First-principles data

At the harmonic transition-state theory on rev-vdW-DF2 level, RhCl(CO)2(ads) → Rh(CO)2(ads) + Cl(ads) on Rh(211) at a NH precoverage of 7.5 nm⁻² (surface cell area 1.07 nm²) (remark: this method missed its lab check on clean surfaces' barriers; the layer rearranges into a higher form than its reference, and a lower one may exist; may be too fast, as any rise to the separated fragments isn't counted) shows a log10(reaction probability per collision from the gas) at 300 °C, site blocking by the layer ignored of 0.0. According to RPBE//r2SCAN+rVV10, the reaction Sr(PEt3)* + 2 F* → Sr vacancy + SrF2(PEt3)(g) at a top Sr atom (originally bonded to 7 F) on (111) SrF2 surface (1.29 nm² surface cell) (remark: not checked against measurements) has an energy to desorb the etch product of 4.36 eV. At the r2SCAN+rVV10 level, trisilylamine adsorbed on Ge(100)-(2×1), with one OH and one H on each dimer, and every OH on the same side of the row (intact molecule, surface coverage 0.78 nm^-2) (remark: at best metastable, as a reacted form is lower in r2SCAN+rVV10) shows a q_ads (Bader, net) of 0.01 e and an adsorbate-induced shift of the vacuum level of 0.02 eV. According to RPBE//rev-vdW-DF2, the reaction H2O* → OH* + H* on Si-terminated PtSi(011) (axes b < a < c) precovered with 15.8 Si per nm² (1.58 nm² cell) (remark: the surface itself rearranges; the search may have missed a lower arrangement of the layer) has an apparent activation barrier, referenced to the gas-phase reactant of 0.27 eV and a transition-state energy relative to that on the clean surface, both referenced to the gas phase of 0.07 eV.